Q: What does HISS give for BaSrHfS4 (space group I4mm)?
A: The computed band gap is 1.9 eV.

Task: estimate the vdW-DF2 result for CuNi2IO6 (space group R3).
Answer: computed band gap 0.0 eV

Q: What does rSCAN give for RbAuF6 (space group R-3) (-0.5% biaxial strain in the (0001) plane)?
A: The computed band gap is 2.8 eV.

Task: estimate the AM05 result for Pb7STe6 (space group C2/m) (+1% biaxial strain in the (001) plane).
Answer: computed band gap 0.7 eV

Q: What does HSE06 give for AuCuO (space group P21/m)?
A: The computed band gap is 1.5 eV.

Q: What does v2-sregTM give for Ti3S4Te2 (space group P3m1) (on the lattice of Hf3S4Te2)?
A: The computed band gap is 0.0 eV.

Task: estimate the PBEsol result for CN (space group Pnnm) (at 16 GPa) (remark: doubtful: the k-points may have missed a band edge, or a crossing of bands).
Answer: computed band gap 4.0 eV

Q: What does PBEsol+D3(BJ) give for K2S3 (space group Cmc21) (+2.4% uniaxial strain along [100], other dimensions held)?
A: The computed band gap is 1.2 eV.

Q: What does TM give for CrRh2Pb (space group I4/mmm)?
A: The computed band gap is 0.0 eV.

Q: What does HSE06 give for NbAu5 (space group Cmmm)?
A: The computed band gap is 0.0 eV.

Task: estimate the HSE06+D3 result for C24H18N6 (space group P-1).
Answer: computed band gap 0.6 eV

Q: What does PBEsol give for MgSnZn4O6 (space group P3)?
A: The computed band gap is 1.6 eV.